Simulation summary

Within r2SCAN, an O atom (bonded to 1 In and 3 Zn; 3.54 Å from the defect) at an O vacancy (charge +2; the missing O was bonded to 2 Ga and 1 Zn; nearest metals Zn at 1.8 Å, Ga at 2.2 Å, Ga at 2.3 Å, Zn at 2.9 Å and Zn at 3.4 Å) in a-InGaZnO4 (remark: such values missed their lab check; a learned potential made the glass) is found to have an oxygen-17 quadrupolar coupling C_Q of 3.27 MHz and an electric-field-gradient (EFG) asymmetry η of 0.61.